Computed values

1. La₂Ir₄CuSi₃ (P4̄m2, no. 115): r²SCAN resistivity times mean free path along worst axis 38.3 ×10⁻¹⁶ Ω m²
2. Nb(AsF6)F4 (P-1): HSE06 computed least direct gap 7.02 eV, computed band gap with spin-orbit coupling 7.01 eV
3. La5Co19 (R-3m): r²SCAN electrons per atom (filled shells, La 5d) 2.6, band centre from the Fermi level (filled shells, La 5d) -2.72 eV, electrons per atom (filled shells, La 4f) 0.2, band centre from the Fermi level (filled shells, La 4f) -1.80 eV, electrons per atom (filled shells, Co 3d) 7.8, band centre from the Fermi level (filled shells, Co 3d) -2.52 eV
4. Mg₈PdSn₂ (Immm, no. 71): r²SCAN mean Bader basin volume (Mg) 8.4 Å³, mean Bader basin volume (Pd) 59.8 Å³, mean Bader basin volume (Sn) 55.1 Å³
5. AuAs (P4₂/mmc, no. 131): r²SCAN elastic constant (C11) 133 GPa, elastic constant (C12) 31.4 GPa, elastic constant (C13) 77.8 GPa, elastic constant (C33) 160 GPa, elastic constant (C44) 6.3 GPa, elastic constant (C66) 5.7 GPa
6. BiTa7O19 (P6322): r²SCAN nearest neighbours (Ta–O) 1.91 Å, nearest neighbours (Bi–O) 2.42 Å
7. Sn5Se7 (C2/m): r²SCAN+rVV10 elastic constant (C46) 1.0 GPa
8. CoC4O4·6H2O (P21/c): r²SCAN+U+rVV10 mean Bader charge (Co) 1.47 e, mean Bader charge (H) 0.64 e, mean Bader charge (C) 0.86 e, mean Bader charge (O) -1.26 e